Simulation summary

SiSbSe glass (atomic ratio Si:Sb:Se = 16:8:76); a learned potential; density 3.861 g/cm³; atomic density 31.317 atoms/nm³
non-crystalline ZrBeTiCuNi (atomic ratio Zr:Be:Ti:Cu:Ni = 41:23:14:12:10); r2SCAN meta-GGA (remark: a learned potential made the glass; not converged); Seebeck coefficient S at 300 K 2.3 μV/K
amorphous Zr67Lu33 oxynitride with 50% N; r2SCAN+rVV10 (remark: a learned potential made the glass; this method failed its lab check; its conductivities tend to be low); κAF(300 K) 0.789 W m-1 K-1; α(300 K) 0.347 mm²/s
amorphous Ge22S65Se13; r2SCAN+rVV10 (remark: a learned potential made the glass); vibrational specific heat (harmonic, T = 100 K) 0.280 J g⁻¹ K⁻¹; vibrational specific heat (harmonic, T = 150 K) 0.363 J g⁻¹ K⁻¹; vibrational specific heat (harmonic, T = 200 K) 0.415 J g⁻¹ K⁻¹; vibrational specific heat (harmonic, T = 250 K) 0.448 J g⁻¹ K⁻¹; vibrational specific heat (harmonic, T = 300 K) 0.470 J g⁻¹ K⁻¹; vibrational specific heat (harmonic, T = 400 K) 0.494 J g⁻¹ K⁻¹
GeSbTeSe glass (atomic ratio Ge:Sb:Te:Se = 28:19:26:27); r2SCAN+rVV10 (remark: a learned potential made the glass); vibrational specific heat (harmonic, T = 500 K) 0.251 J g⁻¹ K⁻¹; vibrational specific heat (harmonic, T = 600 K) 0.252 J g⁻¹ K⁻¹
GaGeAsSe glass (atomic ratio Ga:Ge:As:Se = 12:11:28:49); r2SCAN+rVV10 (remark: a learned potential made the glass); high-frequency dielectric constant 9.45; static dielectric constant 14.9
In11.7Zn11.3Sn10.5Ge5.5O60.9 glass; r2SCAN+rVV10 (remark: a learned potential made the glass); density 6.15 g/cm³
GeAsTeSe glass (atomic ratio Ge:As:Te:Se = 28:23:30:19); r2SCAN with HSE06's shift (remark: a learned potential made the glass); optical constant n at 1550 nm 3.903